* CoMnFeS4 (P4_122): r2SCAN volume scaling exponent of the magnetic moment 0.88, bulk modulus −V(∂P/∂V) 69.4 GPa